When CH₃OH* → CH₂OH* + H* on acac-precovered Mo(110) (2.3 acac/nm²) (1.75 nm² cell, acac: acetylacetonate) is calculated with harmonic transition-state theory on rev-vdW-DF2 (remark: this method missed its lab check on clean surfaces' barriers; the layer has a lower arrangement that the search missed; the barrier may be too high, as the path starts above the reactants' lowest state), the log10 of the forward rate constant in s⁻¹ at 200 °C is 2.5, the log10 of the forward rate constant in s⁻¹ at 300 °C is 4.3, the log10 of the forward rate constant in s⁻¹ at 400 °C is 5.6 and the common logarithm of the rate constant of the back reaction in s⁻¹ per site, at 300 °C and unit coverages is 2.1.
We ran harmonic transition-state theory on RPBE//rev-vdW-DF2 on the surface step BH₃* + Cl* → BH₂* + HCl* on an Ru(0001) slab carrying 5.9 preadsorbed Cl atoms per nm² (surface cell area 1.02 nm²) and found that its log10(k_f/s⁻¹) at 200 °C, per site at unit coverages is -5.8, its log10(k_f/s⁻¹) at 300 °C, per site at unit coverages is -2.5, its log10(k_f/s⁻¹) at 400 °C, per site at unit coverages is -0.2 and its common logarithm of the rate constant of the back reaction in s⁻¹ per site, at 300 °C and unit coverages is 2.0.
When the reaction Ir(CH2CHCH2)2* + O* → Ir(CH2CHCH2)* + CH2CH(CH2)O* on Ir(100) is calculated with harmonic transition-state theory on optB88-vdW//rev-vdW-DF2 (remark: the same calculation in rev-vdW-DF2 missed its lab check on barriers; only an estimate, as no saddle converged), the log10(k_f/s⁻¹) at 200 °C, per site at unit coverages is -16.9, the log10(k_f/s⁻¹) at 300 °C, per site at unit coverages is -11.4, the log10(k_f/s⁻¹) at 400 °C, per site at unit coverages is -7.6 and the common logarithm of the rate constant of the back reaction in s⁻¹ per site, at 300 °C and unit coverages is -9.7.
We ran harmonic transition-state theory on r2SCAN+rVV10//rev-vdW-DF2 on the reaction Rh(hfac)(CO)2* → Rh(hfac)(CO)* + CO* on Rh(211) precovered with 5.6 NH per nm² (1.78 nm² cell, hfac: hexafluoroacetylacetonate) (remark: the same calculation in rev-vdW-DF2 missed its lab check on clean surfaces' barriers; the slab's lower magnetic state isn't used; may be too fast, as any rise to the separated fragments isn't counted) and found that its log10 of the forward rate constant in s⁻¹ at 200 °C is 10.4, its log10 of the forward rate constant in s⁻¹ at 300 °C is 11.0, its log10 of the forward rate constant in s⁻¹ at 400 °C is 11.5 and its log10 γ (reaction probability per gas-phase collision with the surface, no blocking by the layer, 300 °C) is 0.0.